DFT results

Q: What does PBE give for rhombohedral AlBiLuO<sub>6</sub>Sc in R3?
A: The G<sub>Hill</sub> is 67.33 GPa, the Young's modulus E in the Hill approximation is 175.3 GPa, the c<sub>11</sub> is 272.8 GPa, the c<sub>12</sub> is 134.0 GPa and the c<sub>13</sub> is 89.83 GPa.